Computed values

Compound; Symmetry; Functional; Sr 4d contribution to N(EF) in states per eV per Sr atom; Ni 3d contribution to N(EF) in states per eV per Ni atom; Pt 5d contribution to N(EF) in states per eV per Pt atom; Ge 4s contribution to N(EF) in states per eV per Ge atom; Ge 4p contribution to N(EF) in states per eV per Ge atom
Sr₂Ni₃PtGe₄; No. 115; r2SCAN meta-GGA; 0.40; 0.59; 0.47; 0.037; 0.41